Computed values

I2Sb2V (#164), ion: I, by: interstitial, directions: 1 by r2SCAN+rVV10 (on a learned potential's structures, which DFT didn't relax again where its forces were small, with any size correction from that potential's own relaxations) -> interstitial I migration barrier along the lowest-energy path 0.47 eV